Formula, Symmetry, Method, Volume [Å³/atom]
Ca4MgS5, Immm, PBEsol, 21.4
Cr2Al3, P4_132, SevenNet-0 (machine-learned potential), 14.0
ZrSnGeSiO8, P1, PBEsol, 20.3
Na2Li2PtO4, Cm, MACE-MPA-0 (machine-learned potential), 12.7